rhombohedral LaAlO3 in R-3c, interstitial H next to interstitial H, charge 0, Ci symmetry, local vibrational mode: the highest of 5, mainly a stretch of H-H
functional: RPBE at r²SCAN's lattice
harmonic wavenumber: 3872 cm-1

amorphous 10:1:1 indium-gallium-zinc oxide, O atom (neighbours Ga at 1.87 Å (which has 4 O), Zn at 1.89 Å (4 O), In at 2.24 Å (5 O), In at 2.55 Å (5 O)), pristine, quenched model 7, 1 eV broadening, energies calibrated against the measured ZnO peak
functional: r²SCAN with a full core hole
remark: such values missed their lab check; a learned potential made the glass
onset of the O K-edge absorption (where the cross-section reaches 0.25 Mb): 532.04 eV
centroid of the O K-edge absorption (over 528 to 548 eV): 538.59 eV
peak energy of the O K-edge absorption (1st of 3 peaks): 533.9 eV
peak energy of the O K-edge absorption (2nd of 3 peaks): 537.8 eV
peak energy of the O K-edge absorption (3rd of 3 peaks): 544.5 eV

gas-phase ion-pair formation e⁻ + Ge(OH)(Me-amd) → Ge(Me-amd)⁺ + OH⁻ + e⁻, Me-amd: N,N'-dimethylacetamidinato
functional: CCSD(T)//ωB97X-D3(BJ)
remark: not checked against measurements
thermochemical threshold energy at 0 K: 8.11 eV

dissociation of adsorbed Mo((CH$_3$)$_3$CN)2(N(CH$_3$)$_2$)2 into Mo((CH$_3$)$_3$CN)(N(CH$_3$)$_2$)2 and (CH$_3$)$_3$CN, both adsorbed, on molybdenum (321) precovered by 5.4 Si atoms per square nanometre, in-plane cell area 1.67 nm²
functional: RPBE//rev-vdW-DF2
remark: the reactant is unbound in this method, so this means little
activation barrier from the adsorbed reactant: 0.48 eV

InP (F-43m) with C replacing 1.56% of the In atoms (3.1×10²⁰ cm⁻³), neutral dopant superlattice, lattice fixed at the undoped r2SCAN+rVV10 value, 3m site, without SOC
functional: LAK on r²SCAN geometries
remark: not checked against measurements; another form is close in energy, and other methods may prefer it
shift on doping of the lowest level into which the valence band edge splits (majority spin): -0.009 eV
spectral weight of the lowest level into which the valence band edge splits (majority spin): 80 %
shift on doping of the second-lowest level into which the valence band edge splits (majority spin): 0.377 eV
spectral weight of the second-lowest level into which the valence band edge splits (majority spin): 11 %

isolated Bi atom adsorbed at the B-type ledge of Au(111) (triangular microfacet geometry)
functional: GGA-PBEsol
energy at the step's foot relative to the terrace: -0.583 eV

clean monoclinic HfO$_2$(001) surface, F atom (in F4Mo; bonded to Mo, and to 2 Hf of the surface) of reacted MoF6 (split into F4Mo (on Hf and O) and 2 × F (on Hf)), coverage 0.95 × 10¹⁴ cm⁻²
functional: PBEsol ΔSCF on r²SCAN+rVV10 geometries
remark: not checked against measurements; the surface is metastable, as it has a lower form; other products may be lower
core-level F 1s binding-energy shift (relative to F bonded to Mo in gaseous MoF6): -1.62 eV

amorphous InGaZnO4 of low density (5.24 g/cm³), In atom (bonded to 4 O and 1 H; to 5 O without the defect; 2.09 Å from the defect) at an O vacancy with one H 3.7 Å away (charge -1; as H on metal; the missing O was bonded to 1 In and 2 Zn; the metals nearest to the vacant site are In at 1.7 Å, Zn at 1.8 Å, Zn at 1.9 Å, Zn at 2.5 Å and Zn at 3.2 Å)
functional: r²SCAN
remark: not checked against measurements; a learned potential made the glass; metals trap two of the electrons, and in HSE06 such forms are almost never as stable as charge +1; without the cell's charged background, about 0.2 eV higher per unit of positive charge; with the core hole its sign may differ
initial-state In 1s binding-energy shift (relative to its element's mean in the defect-free film): 0.29 eV
initial-state In 1s binding-energy shift (relative to the same atom without the defect): 0.22 eV

Mg on Al's site near the interface of amorphous Al2O3 on amorphous InGa3Zn2O8, 0.0 Å into the amorphous InGa3Zn2O8 from interface 1, at a site bonded to 5 O
functional: HSE
remark: one site in one model; the glass itself may hold the carrier; involves a charge at which the stack's own anions bond to each other; this method missed its lab check
transition level above valence band of amorphous InGa3Zn2O8 (+1/-1): 0.94 eV
transition level below conduction band of amorphous InGa3Zn2O8 (+1/-1): 1.92 eV
transition level above valence band of amorphous Al2O3 (+1/-1): 0.68 eV
transition level below conduction band of amorphous Al2O3 (+1/-1): 4.76 eV

O-deficient site (V_O) with 2 H added, close to the a-HfO$_2$/a-SiO$_2$ interface, 1.5 Å into the a-SiO$_2$ from interface 1
functional: HSE
remark: one site in one model; a metastable level; includes a wider rearrangement of the stack; this method missed its lab check
transition level above valence band of amorphous HfO2 (+1/0): 2.18 eV

Y:HfO$_2$ in the antipolar Pbca phase, 6.25 cation% Y, with compensating V_O on 1.56% of O sites, film constrained in plane to the (111) net of the polar phase, biaxially strained by +1%, own lowest-energy orientation, alloy modeled by one Hf$_{30}$Y$_2$O$_{63}$ SQS
functional: r²SCAN+rVV10
effective coordination number of Y: 6.9
mean bond length of Y: 2.294 Å
effective coordination number of Hf: 6.6
mean bond length of Hf: 2.134 Å
effective coordination number of O: 3.4
mean bond length of O: 2.140 Å

MgZnO$_2$ in space group Pmc2₁ with 3.12% Mo substitution on the Zn sublattice, 6.6×10²⁰ cm⁻³, ordered alloy, periodic array of neutral dopants, at the undoped r2SCAN lattice, site symmetry 1, no spin-orbit coupling
functional: r²SCAN
remark: not checked against measurements; another form is close in energy, and other methods may prefer it
magnetic moment per dopant: 2.99 μB
magnetic moment on Mo: 2.33 μB
magnetic moment on Mo's neighbors: 0.22 μB